- Hf₂VMo₂ [R3̄m, no. 166], +2.4% uniaxial deformation along [112̄0]: DFT-PBEsol density of states within about 0.2 eV of the Fermi energy 1.112 states/eV per atom, strain energy per atom 3.605 meV atom⁻¹, uniaxial tensile stress (negative in compression) 2.823 GPa
- Ti₂IrAl₃ [R3̄m, no. 166]: hybrid DFT (HSE06) density of states within about 0.2 eV of the Fermi energy 0.424 states/eV per atom, Voigt–Reuss–Hill shear modulus 108.9 GPa, Young's modulus (Voigt–Reuss–Hill average) 267.0 GPa, stiffness matrix element C11 281.9 GPa, stiffness matrix element C12 85.68 GPa, stiffness matrix element C13 97.00 GPa
- Rh2Ni3 [Immm], -1.5% biaxial strain in the (100) plane, other dimensions held: hybrid DFT (HSE06) density of states within about 0.2 eV of the Fermi energy 0.383 states/eV per atom, spin polarisation in the vicinity of the Fermi level -43.24 %, max. atomic spin moment m_s 1.115 μ_B, strain energy per atom -6.832 meV atom⁻¹, average of the two in-plane principal stresses (tension taken as positive) -6.827 GPa
- ScZrPd₆ [P4/mmm, no. 123]: DFT-PBEsol density of states within about 0.2 eV of the Fermi energy 0.372 states/eV per atom, Voigt–Reuss–Hill shear modulus 84.75 GPa, Young's modulus (Voigt–Reuss–Hill average) 220.2 GPa, stiffness matrix element C11 313.0 GPa, stiffness matrix element C12 90.45 GPa, stiffness matrix element C13 144.1 GPa
- VRhCoZn [I4̄m2, no. 119], at 20 GPa: DFT (LDA) density of states within about 0.2 eV of the Fermi energy 0.491 states/eV per atom, average electron speed at the Fermi level 3.875 10⁵ m/s
- SrLaPt₂Zn₂ [P3̄m1, no. 164]: PBEsol+SOC (remark: doubtful) density of states within about 0.2 eV of the Fermi energy 0.555 states/eV per atom
- RuAgGaAl [F4̄3m, no. 216]: hybrid DFT (HSE06) density of states within about 0.2 eV of the Fermi energy 0.381 states/eV per atom, average electron speed at the Fermi level 7.806 10⁵ m/s
- TaGa [Cmmm, no. 65]: DFT-PBEsol (remark: doubtful) density of states within about 0.2 eV of the Fermi energy 0.371 states/eV per atom
- VPt₂Se₄Te₂ [C2/m, no. 12]: rVV10 density of states within about 0.2 eV of the Fermi energy 0.571 states/eV per atom, spin polarisation in the vicinity of the Fermi level 62.77 %, Voigt–Reuss–Hill shear modulus 20.71 GPa, Young's modulus (Voigt–Reuss–Hill average) 54.29 GPa, max. atomic spin moment m_s 1.555 μ_B, ν_VRH 0.311
- Ca2ZnAl6 [C2/m]: r2SCAN+SOC density of states within about 0.2 eV of the Fermi energy 0.345 states/eV per atom
- Co₂FeSn [P4/mmm, no. 123]: DFT (r2SCAN) density of states within about 0.2 eV of the Fermi energy 0.226 states/eV per atom, average electron speed at the Fermi level 6.884 10⁵ m/s, spin polarisation in the vicinity of the Fermi level 27.19 %, max. atomic spin moment m_s 3.209 μ_B
- ScCu₂In [Fm3̄m, no. 225], in the GdCu₂In lattice: DFT-PBEsol density of states within about 0.2 eV of the Fermi energy 0.416 states/eV per atom, average electron speed at the Fermi level 5.776 10⁵ m/s
- Mg₂Nb₂Ti [I4/mmm, no. 139], in the Mg₂Hf₂Ti lattice: WC density of states within about 0.2 eV of the Fermi energy 1.404 states/eV per atom
- TiZnAl [Immm, no. 71]: hybrid DFT (HSE06) density of states within about 0.2 eV of the Fermi energy 0.255 states/eV per atom
- Ag2Cu3Al2 [C2/m]: r2SCAN-L density of states within about 0.2 eV of the Fermi energy 0.258 states/eV per atom
- Ca₂LaGaN [P4/mmm, no. 123]: DFT-PBEsol density of states within about 0.2 eV of the Fermi energy 0.969 states/eV per atom, Voigt–Reuss–Hill shear modulus 38.67 GPa, Young's modulus (Voigt–Reuss–Hill average) 95.62 GPa, stiffness matrix element C11 103.8 GPa, stiffness matrix element C12 28.23 GPa, stiffness matrix element C13 39.90 GPa
- BaCaIrAgN [Imma, no. 74], biaxial ε_∥ = +0.5%, (001) plane: HISS+SOC density of states within about 0.2 eV of the Fermi energy 0.396 states/eV per atom, strain energy per atom 0.673 meV atom⁻¹, average of the two in-plane principal stresses (tension taken as positive) 1.007 GPa
- TiWGeSi₃ [C2, no. 5]: DFT (r2SCAN) density of states within about 0.2 eV of the Fermi energy 0.304 states/eV per atom, Drude ħω_p (rms average over x, y and z) 3.277 eV, orientationally averaged ρλ figure of merit 22.23 10⁻¹⁶ Ω m²
- Pt₆CdAg₃ [Pm, no. 6], biaxial ε_∥ = +0.75%, (010) plane: WC density of states within about 0.2 eV of the Fermi energy 0.638 states/eV per atom
- BaLaCd₂Zn₂ [P3̄m1, no. 164]: BLYP density of states within about 0.2 eV of the Fermi energy 0.928 states/eV per atom
- CaAg₅ [F4̄3m, no. 216]: HISS+SOC density of states within about 0.2 eV of the Fermi energy 0.345 states/eV per atom
- ordered Si₂.₅Ge₁.₅C [R3m, no. 160], at 6 GPa: DFT (r2SCAN) density of states within about 0.2 eV of the Fermi energy 0.124 states/eV per atom
- TaHfInC [P-6m2]: r2SCAN+SOC density of states within about 0.2 eV of the Fermi energy 0.306 states/eV per atom
- Ag₂HgSiSe₃Te [Cm, no. 8], biaxial ε_∥ = +1.5%, (001) plane: optB86b-vdW density of states within about 0.2 eV of the Fermi energy 0.076 states/eV per atom
- Ga₂NAs [P3m1, no. 156], biaxial ε_∥ = +1%, (0001) plane: DFT (r2SCAN) density of states within about 0.2 eV of the Fermi energy 0.107 states/eV per atom, Drude ħω_p (rms average over x, y and z) 2.231 eV, in-plane Drude plasma frequency 2.460 eV, free-carrier plasma energy in the c direction 1.681 eV, orientationally averaged ρλ figure of merit 54.82 10⁻¹⁶ Ω m², resistivity–mean free path product in the basal plane 43.60 10⁻¹⁶ Ω m²
- Nb₂B [R3̄m, no. 166]: DFT (LDA) density of states within about 0.2 eV of the Fermi energy 1.012 states/eV per atom
- Au3GaSb2 [I4/mmm]: hybrid DFT (HSE06) density of states within about 0.2 eV of the Fermi energy 0.278 states/eV per atom
- Nb3W2Mo [P2/m]: DFT (r2SCAN) density of states within about 0.2 eV of the Fermi energy 0.617 states/eV per atom
- Sr₆AsN [C2/m, no. 12], -3% uniaxial deformation along [100]: hybrid DFT (HSE06) density of states within about 0.2 eV of the Fermi energy 0.647 states/eV per atom, strain energy per atom 3.628 meV atom⁻¹, uniaxial tensile stress (negative in compression) -0.850 GPa
- fcc Au, +1.5% uniaxial deformation along [001]: WC density of states within about 0.2 eV of the Fermi energy 0.288 states/eV per atom, average electron speed at the Fermi level 13.25 10⁵ m/s, Drude ħω_p (rms average over x, y and z) 8.860 eV, in-plane Drude plasma frequency 8.863 eV, free-carrier plasma energy in the c direction 8.855 eV, orientationally averaged ρλ figure of merit 8.410 10⁻¹⁶ Ω m² [measured: unstrained Au (Fm-3m): plasma energy 8.6 eV (Drude fit to optical data), plasma energy 9 eV, plasma energy 9 eV (approximate, Drude plasma energy)]
- PtAuIn2 [P-3m1]: DFT-PBEsol density of states within about 0.2 eV of the Fermi energy 0.374 states/eV per atom, average electron speed at the Fermi level 9.879 10⁵ m/s, Voigt–Reuss–Hill shear modulus 23.59 GPa, Young's modulus (Voigt–Reuss–Hill average) 65.99 GPa, stiffness matrix element C11 119.4 GPa, stiffness matrix element C12 103.9 GPa
- Ti₂VSi₂ [P4/mbm, no. 127], -0.5% uniaxial deformation along [110]: DFT-PBEsol density of states within about 0.2 eV of the Fermi energy 0.538 states/eV per atom, strain energy per atom 0.299 meV atom⁻¹, uniaxial tensile stress (negative in compression) -1.402 GPa